MgCu₄P₂ (space group P4₂/mnm, No. 136) / r²SCAN / mean atomic volume: 13.5 A^3/atom
BaGa3Al (space group I-4m2) / r²SCAN / line resistivity at 8 nm linewidth and 300 K (square cross-section, r2SCAN): 54.8 uOhm cm
CsNbOS₂ (space group P4mm, No. 99) / PBE / magnetic moment: 0.00 μB per atom
CaCu₂Si (space group P6₃/mmc, No. 194) / r²SCAN / mean atomic volume: 17.7 A^3/atom
RhAs (space group P6₃/mmc, No. 194) / r2SCAN, for the best-conducting or the mean polarisation / energy ħω_pl of the lowest plasma resonance (highest-conductivity or mean polarisation): 20.76 eV
LiCoTiO₄ (space group Imma, No. 74) / r2SCAN+rVV10 / E_form: -2.44 eV/atom
CaNiN (space group P4/mmm, No. 123), compare: structure / PBE against the same structure / PBE energy relative to the lower-energy structure reported in the trial: 32 meV/atom
Bi₂S₃ (space group R3̄m, No. 166) / r2SCAN, of the electrons alone / Δn: 0.907 / optical refractive index: 3.389